AlInO3 (space group #146) by r2SCAN meta-GGA (remark: doubtful: it includes the strain energy of another functional's geometry) -> total energy minus that of the R32 configuration in which 75% of pairs are unlike 0.882 meV/atom